First-principles data

PuNaCs<sub>2</sub>Cl<sub>6</sub> in Fm-3m by r2SCAN+U -> net spin moment 0.50 μB/atom
Pr4NdN5 in I4 by DFT-r2SCAN -> ab-plane effective electron mass 0.074 mₑ, electron effective mass along c 1.3 mₑ